* VMo5B4 (space group P4/m, No. 83): r²SCAN atomic volume 11.1 Å³ per atom